DFT results

Task: estimate the r²SCAN result for a Ga atom (with a share of the trapped electrons; neighbours O at 1.87, 1.91 and 1.96 Å; nearest metal Zn at 2.45 Å; 3.39 Å from the defect) at an O vacancy (charge 0; the missing O was bonded to 2 In and 1 Ga; nearest metals In at 2.4 Å, In at 2.5 Å, Ga at 3.1 Å, Ga at 3.4 Å and In at 3.5 Å) in low-density amorphous structure of InGaZnO4 at 5.24 grams per cubic centimetre (remark: a learned potential made the glass).
Answer: defect-induced increase in the s-electron population of the atom's sphere 0.13